Calculated properties

## diamond cubic silicon, Zn-Ge pair (Zn_Si–Ge_Si), charge -1, spin 1/2, about Cs symmetry, nucleus: Si with 3 Si at 2.33 to 2.36 Å and 1 Zn at 2.35 Å, 3.88 Å from the atom with the most spin, mean of 2 alike
DD-PBE0 on HSE06 geometries results
remark: sensitive to the k-mesh
atomic spin population (Voronoi partitioning): 0.033 electrons